We ran r2SCAN+rVV10 on HfO₂ + 3.12 at.% Ba (cation basis), orthorhombic Pbca, antipolar, with 1.56% of O sites empty to balance the dopant charge (-1% biaxial strain relative to the polar phase's (001) plane, lowest-energy orientation for this phase, one Hf₃₁BaO₆₃ SQS cell) and found that its mean Bader net atomic charge on barium is 1.53 e, its mean Bader net atomic charge on hafnium is 2.72 e and its mean Bader net atomic charge on oxygen is -1.36 e.